* Ir2NiSi2 (P3m1): LAK (remark: doubtful: it includes the strain energy of another functional's geometry) enthalpy of formation -0.21 eV atom⁻¹
* MgTiP2O8 (C2/m): MACE-MPA-0 (machine-learned potential) enthalpy of formation -2.72 eV atom⁻¹
* LiCd2AlSe4 (I-4): PBEsol enthalpy of formation -0.81 eV atom⁻¹
* SiC2N4 (Pn-3m): MACE-MPA-0 (machine-learned potential) enthalpy of formation -0.30 eV atom⁻¹